At the r2SCAN+rVV10 level, an Al atom (in C6H20AlN3; bonded to 3 N, and to O of the surface) of reacted Al(NMe2)3 (turned into C6H20AlN3 (with H2 from the slab, on O)) on non-crystalline SiO2 carrying 4.1 OH per nm² of surface (coverage 0.69 × 10¹⁴ cm⁻²) (remark: one small patch, and a learned potential made the glass; the surface is metastable, as it has a lower form; other products may be lower) shows a minimum Al–N bond length of 1.78 Å, a maximum Al–N bond length of 1.99 Å, an interatomic distance of the Al-O bond (adsorbate to substrate) of 1.71 Å and a height relative to the topmost heavy atom of the surface before adsorption of 0.6 Å.